Simulation summary

Formula  Space group  Method  Splitting between the top valence band and the next same-spin band [eV]
Ag2MnF8  C2/m  r2SCAN+U  0.01